DFT results

RuAgF6 (space group No. 148), neutral silver self-interstitial, cell size N_atoms = 32 by PBEsol → calculated widest DOS gap near the Fermi level E_F 0.506 eV, calculated energy gap between occupied and unoccupied states 0.000 eV